First-principles data

* AgIBr2 (space group C2/m): r2SCAN lattice constant a 7.527 Å, lattice constant b 4.223 Å, lattice constant c 8.021 Å, density 5.147 g/cm³, mean distance to the nearest neighbour 2.770 Å, mean distance from I to its 2 nearest neighbours 2.740 Å
* silver tetracyanoborate (AgBC₄N₄) (space group P-43m): r2SCAN longitudinal speed of sound in a polycrystal 4.523 km/s
* Fe2Si3Ge5As3P5 (space group P1): HLE16 median energy of the optical transitions 3.235 eV
* CeN (space group Fm-3m): r2SCAN density of states within about 0.4 eV of the Fermi level 1.225 states/eV per atom
* W₂V₂S₇Se (space group P3m1): rVV10 density of states within about 0.4 eV of the Fermi level 0.242 states/eV per atom, spin polarisation near the Fermi level -28.86 %, largest spin moment on one atom 0.783 μB
* InGa₃ (space group I4/mmm): PET-OMat-S (machine-learned potential) (remark: without LO-TO splitting) top optical phonon 144 cm⁻¹
* Sn₄S₃Se₃Te₂ (space group Pm), neutral tin antisite on the tellurium site (SnTe) (site 2 of 2), 24-atom cell, from the pure elements: r2SCAN (remark: doubtful: it includes the strain energy of another functional's geometry) defect formation energy 0.47 eV
* Ge11C (space group C2): PET-MAD-S 1.6 (machine-learned potential) (remark: without LO-TO splitting) top optical phonon 532 cm⁻¹